Computed values

- Sn₄ZnMg₅ in P4/mmm: r²SCAN electrons outside the atoms per formula unit 0.05
- TlPb2BrF4 in P4/mmm: r²SCAN hole mass (in the ab plane) 2.0 m_e, hole mass (along c) 4.3 m_e
- SnNi₆Ge in P-6m2: r²SCAN permittivity at 633 nm (ε1) -5.8, permittivity at 633 nm (ε2) 19
- Nb₃Sc₂Ge₃ in Amm2: r²SCAN mean Bader basin volume (Sc) 12.0 Å³, mean Bader basin volume (Nb) 17.5 Å³, mean Bader basin volume (Ge) 22.4 Å³
- ZrBiGe₂O₈ in I-4m2: r²SCAN interband ε2 (0.5 eV) 0.00, interband ε2 (0.75 eV) 0.00, interband ε2 (1 eV) 0.00, interband ε2 (1.25 eV) 0.00, interband ε2 (1.5 eV) 0.10, interband ε2 (2 eV) 1.5
- Na2TlHgF8 in P-1: HSE theoretical least direct gap 2.27 eV, theoretical band gap with spin-orbit coupling 2.21 eV
- Sr2Ni3AgSb4 in P-4m2: r²SCAN mean Bader basin volume (Sr) 18.9 Å³, mean Bader basin volume (Ni) 16.6 Å³, mean Bader basin volume (Ag) 20.9 Å³, mean Bader basin volume (Sb) 27.4 Å³
- Ag2CdSiS4 in Pmn21: r2SCAN shifted to the HSE06 gap theoretical onset above band gap 0.44 eV, onset of direct absorption at 10 per μm 3.93 eV, direct absorption at 589 nm 0.00 per μm, efficiency of an ideal solar cell 0.5 μm thick by direct absorption 10.3 %
- BiLa₆Sb₂Se₃ in C2/m: r2SCAN+rVV10 (remark: metallic, and in good metals electrons carry most of the heat) bulk over shear modulus 1.81, longitudinal sound speed 4.10 km/s, transverse sound speed 2.31 km/s, mean sound speed 2.57 km/s, Debye temperature 242 K, minimum lattice thermal conductivity 0.48 W/(m K)
- Ba₁₂InC₁₈H₄ in C2/m: r2SCAN+rVV10 plasma frequency 0.30 eV, rms Fermi velocity 0.73 ×10⁵ m/s, resistivity times mean free path 449 ×10⁻¹⁶ Ω m², lowest plasma frequency 0.04 eV, highest plasma frequency 0.50 eV, resistivity times mean free path along best axis 169 ×10⁻¹⁶ Ω m²
- La3Ni7Ga2 in R-3m: r²SCAN plasma frequency 2.63 eV, rms Fermi velocity 3.10 ×10⁵ m/s, resistivity times mean free path 23.7 ×10⁻¹⁶ Ω m², lowest plasma frequency 2.34 eV, highest plasma frequency 3.12 eV, resistivity times mean free path along best axis 16.3 ×10⁻¹⁶ Ω m²
- Sn₃Zn₄MgSr₂ in P-4m2: r²SCAN reflectance (450 nm) 54 %, reflectance (550 nm) 55 %, reflectance (633 nm) 55 %, reflectance (650 nm) 55 %
- Fe₇Sb₁₀O₁₈Br₈ in P-1: r2SCAN+U+rVV10 electron mass within layers 1.4 m_e, electron density of states mass 2.8 m_e, effective density of conduction states at 300 K 1.2e+20 per cm³, distance to the next conduction band of its spin 0.41 eV, distance to the conduction bottom of the other spin 0.01 eV, hole mass 24 m_e
- Pa₃Cs₄Si₄O₁₇ in C2/m: r²SCAN electrons per atom (filled shells, Cs 5p) 5.9, band centre from the Fermi level (filled shells, Cs 5p) -10.06 eV, electrons per atom (filled shells, Pa 6d) 1.6, band centre from the Fermi level (filled shells, Pa 6d) -6.45 eV, electrons per atom (filled shells, Pa 5f) 1.6, band centre from the Fermi level (filled shells, Pa 5f) -4.29 eV
- Li₂PtO₆H₆ in P2₁/c: r2SCAN shifted to the HSE06 gap refractive index at 589 nm (nearly perpendicular to the ab plane) 1.78, refractive index at 589 nm (along b) 1.81, refractive index at 589 nm (at 9° from a) 1.82
- RuTh₂B₁₀ in Pbam: r²SCAN plasma frequency 3.20 eV, rms Fermi velocity 4.56 ×10⁵ m/s, resistivity times mean free path 23.3 ×10⁻¹⁶ Ω m², lowest plasma frequency 2.77 eV, highest plasma frequency 3.83 eV, resistivity times mean free path along best axis 16.9 ×10⁻¹⁶ Ω m²